[rev-vdW-DF2] SiCl3CH2CHCH2* → CH2CHCH2* + SiCl3* on Si-terminated IrSi(011) (lattice parameters b < a < c): C-Si distance in the transition state (breaking bond) = 2.60 Å, magnitude of the transition state's imaginary frequency (rigid slab) = 217 cm-1, net Bader charge on the adsorbate in the transition state = -1.08 e, zero-point correction to the forward barrier = -0.06 eV
[transition-state theory on rev-vdW-DF2//r2SCAN+rVV10] amorphous Al2O3 film surface with an areal OH density of 7.2/nm², reaction [C4H9O3P]H* + HfCl4 → [C4H9O3P]HfCl3* + HCl at a full inhibitor layer of butylphosphonic acid (bound by BuPO3H2 + OH* → PC4H10O3* + H2O; 5.4 per nm²), less one molecule per cell,, lateral cell area 1.11 nm², under 10 Pa of gas (remark: not checked against measurements; one patch of a glass that a learned potential made; the reference layer relaxed to a lower form; the slab has a lower form; with estimated vibrations): Arrhenius activation energy of the reaction from the adsorbed state (250 °C) = 0.61 eV, log10 of the rate constant of the reaction from the adsorbed state in s⁻¹ (250 °C) = 7.2, log10 of the reaction probability per collision (250 °C) = -3.8
[optB88-vdW//rev-vdW-DF2] reaction Ir(CH3C(O)CHC(CH2)O)(acac)* → Ir(acac)* + CH3C(O)CHC(CH2)O* on Al/Ir-terminated IrAl(110), acac: acetylacetonate (remark: this method puts whole depositions too far uphill): reaction energy (each species adsorbed separately) = -0.10 eV
[r2SCAN molecular dynamics] α-quartz SiO2(0001) with 9.7 geminal silanols per nm², recoil ejection of O from the surface, single trajectory, O bonded to 2 Si atoms of the slab and 1.51 Å lower than the highest atom, given 12.93 eV of kinetic energy along the outward normal, 1.44 nm² supercell, T = 0 K: force pulling the O back (at 58.15 fs) = 0.45 eV/Å, force pulling the O back (at 74.65 fs) = 0.03 eV/Å, force pulling the O back (at 92.65 fs) = -0.01 eV/Å
[ωB97M(2)//PBE0-D3(BJ)] the gas-phase reaction AsCl2Br → AsCl2 + Br: bond dissociation enthalpy at 298 K = 250.5 kJ/mol
[harmonic transition-state theory on rev-vdW-DF2] reaction Ru(acac)3* → Ru(CH3C(O)CHC(CH2)O)(acac)2* + H* on Ru(0001) precovered with 0.6 acac per nm², 1.59 nm² cell, acac: acetylacetonate (remark: this method missed its lab check on clean surfaces' barriers; may be too fast, as any rise to the separated fragments isn't counted): log10 of the forward rate constant in s⁻¹ (200 °C) = 12.5, log10 of the forward rate constant in s⁻¹ (300 °C) = 12.6, log10 of the forward rate constant in s⁻¹ (400 °C) = 12.7
[r2SCAN] InGaZnO4 (amorphous, low density, 4.75 g/cm³), O atom (neighbours In at 2.07 Å (which has 5 O), In at 2.09 Å (4 O), In at 2.17 Å (5 O); 2.3 Å from the defect) at an O vacancy (charge +1; the missing O was bonded to 3 In; nearest metals In at 1.8 Å, In at 2.0 Å, In at 2.2 Å, Zn at 3.2 Å and Zn at 3.4 Å) (remark: a learned potential made the glass; this form is never the stable one in HSE06): net s spin on the atom (in its PAW sphere) = 0.005 electrons, net p spin on the atom (in its PAW sphere) = 0.077 electrons
[r2SCAN+rVV10//rev-vdW-DF2] RuCp2 adsorbed on Al-terminated RuAl(100) precovered with 22.3 Ru per nm², A = 1.61 nm² (remark: the same calculation in rev-vdW-DF2 missed its lab check on clean surfaces; may include the slab's own magnetism; it may split as it lands; the search may have missed a lower arrangement of the layer): adsorption energy (negative if bound) = -5.87 eV
[B2GP-PLYP-D3(BJ)//ωB97X-D3(BJ)] gas-phase dissociative electron attachment e⁻ + C2F5CH=CH2 → C2F5 + C2H3⁻, parent molecule: 3,3,4,4,4-pentafluoro-1-butene (remark: not checked against measurements): thermochemical threshold energy at 0 K = 3.88 eV
[r2SCAN on r2SCAN+rVV10 geometries] free-standing (110) slab of tetragonal (P42/nmc) ZrO2 with 4 cation layers, 2 oxygen per 26 Å² of each face exchanged for 2 fluorine apiece, indices for lattice parameters 3.6, 3.6 and 5.2 Å (remark: not checked against measurements; the film left that phase as it relaxed, and what it became depends on the search): excess energy per surface area (mean of both faces, relative to the crystal and free HF and H2O at 0 K) = -1.618 J/m², energy relative to the bulk monoclinic (P21/c) phase and free HF and H2O at 0 K = -588.2 meV per cation, magnitude of the difference between its faces' vacuum levels = 0.00 eV
[a collision-limit estimate on r2SCAN-D4//PBE0-D3(BJ)] gas-phase reaction BCl2(OtBu) → BCl2 + OtBu (remark: not checked against measurements): log10 of an upper bound on the high-pressure rate constant in s⁻¹ (200 °C) = -38.6, log10 of an upper bound on the high-pressure rate constant in s⁻¹ (300 °C) = -28.4, log10 of an upper bound on the high-pressure rate constant in s⁻¹ (400 °C) = -21.2
[HISS] interstitial hydrogen near the interface between amorphous Al2O3 and the underlying amorphous In3GaZn2O8, 0.2 Å inside a-Al2O3 from interface 2, coordinated by 1 O (q = +1) or 1 Ga (q = -1) (remark: one site in one model; shallow levels aren't counted; its depth differs with its charge): stable charge across the gap of amorphous In3GaZn2O8 = 1 e
[HSE06] HfSiO4 in I41/amd, Al on Si's site, charge +1, spin 1, about C2 symmetry, nucleus: O with 1 Si at 1.63 Å and 2 Hf at 2.11 to 2.32 Å, 2.75 Å from the atom with the most spin, mean of 2 alike (remark: a lower, rearranged state exists): principal ¹⁷O hyperfine value (smallest in size) = 0.40 MHz, principal ¹⁷O hyperfine value (middle in size) = 0.64 MHz, principal ¹⁷O hyperfine value (largest in size) = -9.16 MHz, core-polarization part of the isotropic ¹⁷O hyperfine coupling = 2.62 MHz
[optB88-vdW//rev-vdW-DF2] the reaction TaI5* + H* → TaI4* + HI* on Al-terminated Al3Ta(110) (remark: this method puts whole depositions too far uphill): reaction energy (each species adsorbed separately) = 0.11 eV
[r2SCAN on PBEsol geometries] Al in Fm-3m, Mg solute substituting for Al at the edge dislocation with Burgers vector 1/2⟨110⟩, slip vector 1/2⟨110⟩ on (111), line sense along ⟨112⟩, one defect per 9.8 Å of dislocation length (remark: this method missed its lab check): binding energy to the dislocation (positive if they attract) = 0.22 eV
[PBE0-D3(BJ)//ωB97X-D3(BJ)] reaction Ga(AsH3)(g) → Ga(g) + AsH3(g) (remark: not checked against measurements): bond dissociation energy at 0 K = 0.25 eV
[ωB97M-V/C-PCM//B3LYP-D4] aqueous cleavage of the Hf-N bond of Hf(NH2)3-NHHf(NH2)3 (a cluster model of a nitrogen-rich nitride of Hf) by H2O2 (keeping its O-O bond), 3 additional explicit water molecules, 1 M etchant, alternative to the lowest pathway found, incoming group binds to the metal first (remark: this method missed its lab check; the metal has fewer neighbors than in many solids, so may react far more easily than its film; the metal may hold too few waters; ωB97M-V's barriers on metals are below measured ones; forms with a further bridge, which can be much lower, were left out): Gibbs energy barrier at 25 °C (largest rise from the reactants or any minimum reached first) = 71.1 kJ/mol
[scalar-relativistic r2SCAN] an isolated pair of neutral O and Te atoms, lowest electronic state found, relative to the separate atoms (remark: not checked against measurements): interaction energy (0.5 Å apart) = 846.6 eV, interaction energy (0.6 Å apart) = 476.2 eV, interaction energy (0.7 Å apart) = 283.1 eV, interaction energy (0.8 Å apart) = 176.9 eV, interaction energy (0.9 Å apart) = 112.9 eV, interaction energy (1 Å apart) = 68.59 eV
[ωB97M-V without VV10//ωB97X-D3(BJ)] gaseous NbMe5, name: pentamethylniobium (remark: not checked against measurements): mean static electronic polarizability = 17.8 Å³
[r2SCAN] amorphous oxide of In and Zn in the atomic ratio 1:2, In atom (bonded to 5 O; 3.84 Å from the defect) at an O vacancy holding one H (charge +1; as H on metal; the missing O was bonded to 3 In and 1 Zn; nearest metals Zn at 2.1 Å, In at 2.1 Å, In at 2.6 Å, In at 3.1 Å and In at 3.2 Å) (remark: such values missed their lab check, which had only other elements; a learned potential made the glass; the sign means little, as η is near 1): quadrupole coupling C_Q of ¹¹⁵In = -173 MHz, field-gradient asymmetry η = 0.95
[transition-state theory on r2SCAN+rVV10] clean W(110) surface, reaction WCl5 → WCl4* + Cl* at a full inhibitor layer of butanethiol (bound by BuSH → C4H9* + S* + ½ H2; 2.7 per nm²), lateral cell area 1.48 nm², under 10 Pa of gas (remark: not checked against measurements; from a constrained structure, not a true saddle; the inhibitors move aside, over an unknown barrier; the rate leaves out the wait in a deeper state, so may be far too fast; the top may be a constrained point on the way into the layer; with estimated vibrations): log10 of the reverse rate constant in s⁻¹ (400 °C) = 2.7
[LAK on r2SCAN geometries] amorphous In-Ga-Zn-O (In:Ga:Zn = 3:2:1), In atom (neighbours O at 2.11, 2.16, 2.17, 2.18 and 2.21 Å; H at 2.00 Å; nearest metal Ga at 3.06 Å; 1.97 Å from the defect) at an O vacancy holding one H (charge 0; as H on metal; the missing O was bonded to 2 In and 1 Ga; nearest metals Ga at 1.9 Å, In at 2.0 Å, In at 2.3 Å, Ga at 3.3 Å and Zn at 3.4 Å) (remark: not checked against measurements; a learned potential made the glass; it may ionize in a larger cell; the isotropic part lacks core polarization; this form is never the stable one in HSE06): isotropic ¹¹⁵In hyperfine coupling = 207 MHz, principal ¹¹⁵In hyperfine value (smallest in size) = 192 MHz, principal ¹¹⁵In hyperfine value (middle in size) = 193 MHz, principal ¹¹⁵In hyperfine value (largest in size) = 235 MHz
[harmonic transition-state theory on RPBE//rev-vdW-DF2] *CH3OH → *CH2OH + *H on the Al/Ni-terminated NiAl(110) facet: log10 of the forward rate constant in s⁻¹ (200 °C) = -3.9, log10 of the forward rate constant in s⁻¹ (300 °C) = -1.2, log10 of the forward rate constant in s⁻¹ (400 °C) = 0.7, log10 of the backward rate constant in s⁻¹ (300 °C, per site at unit coverages) = 5.6, log10 of the reaction probability per collision from the gas (300 °C) = -15.7
[RPBE//rev-vdW-DF2] reaction CH3C(CH2)(CH3)NH2* + O* → CH3C(CH)(CH3)NH2* + OH* on the Mo(110) surface: activation barrier from the separately adsorbed reactants = 1.49 eV
[DLPNO-CCSD(T)/CBS//B3LYP-D4 plus ωB97M-V/SMD solvation] wet-etch step in which HF in water breaks the Si-O bond of the SiO2 cluster model Si(OSiH3)(OH)2-OSiH3, 1 further explicit water, etchant at 1 mol/L, associative path (remark: this method missed its lab check; the change with temperature is unreliable): log10 of the Eyring rate per bond in s⁻¹ (80 °C, 1 mol/L of etchant) = -1.7
[DD-PBE0 on HSE06 geometries] m-HfO2, hafnium-site nickel (NiHf), charge +1, spin 1/2, about C1 symmetry, nucleus: Hf with 7 O at 2.03 to 2.40 Å, 2.4 Å from the atom with the most spin (remark: a lower, rearranged state exists; the ground state is unsure): net spin on the atom (in its Voronoi cell) = -0.008 electrons
[r2SCAN] Cu in Fm-3m, pair of substitutional molybdenum (replacing copper) and interstitial oxygen atoms, cell with 108 lattice sites, defect–defect distance 1.91 Å, 4 bridging host atoms, O 5-fold coordinated to Cu: change in the relaxation volume on pairing = 0.1 Å³, largest displacement of a host atom = 0.22 Å, Bader charge of Mo = 0.81 e, shortest Mo-Cu distance = 2.54 Å, displacement of Mo off the lattice site = 0.10 Å, Bader charge of O = -1.14 e
[TASK] an O vacancy with added NH near the interface of amorphous SiO2 on amorphous InGaZnO4, 3.3 Å into the amorphous InGaZnO4 from interface 1 (remark: one site in one model; a metastable level in HSE06; the glass itself may hold the carrier; the same calculation in HSE06 missed its lab check): transition level above valence band of amorphous InGaZnO4 (+1/0) = 0.25 eV
[r2SCAN] amorphous In-Ga oxide (In:Ga = 1:5), O atom (bonded to 1 In and 2 Ga; 4.00 Å from the defect) at interstitial H (charge -1; as H on metal; nearest metals Ga at 1.7 Å, In at 2.3 Å, Ga at 2.5 Å, In at 2.8 Å and In at 3.1 Å) (remark: such values missed their lab check; a learned potential made the glass; usually not the lowest form at this charge): quadrupole coupling C_Q of ¹⁷O = 4.28 MHz, field-gradient asymmetry η = 0.51
[ωB97M-V/SMD//B3LYP-D4] reaction of H2O with Ge(OH)(GeH3)(SiH3)2 in water to give Ge(OH)2(GeH3)(SiH3) and SiH4, 1 mol dm⁻³ in pure water, undissociated forms, no explicit solvent (remark: checked against only a few measurements): Gibbs energy of reaction at 25 °C = -28.4 kJ/mol, electronic energy of reaction = -10.7 kJ/mol
[HSE06 at r2SCAN's lattice] beta-Ga2O3 in C2/m, oxygen-site carbon (CO), charge -2, at a 4-fold site of O, Cs symmetry, local vibrational mode: the only one, mainly a stretch of Ga-C (remark: its lab check passed, but had no case like this): harmonic wavenumber = 922 cm-1
[rev-vdW-DF2] fully H-covered Si(110) surface (one terminal H per first-layer Si), band of the Si-H stretch of SiH bonded to three Si (3 modes per cell) at the reacting site before the step Si-H* + SiMe3(NMe2) → Si-SiMe3* + HNMe2, simulation cell of 1.3 nm² (remark: not checked against measurements): infrared intensity (per cell, field normal to the surface) = 28 km/mol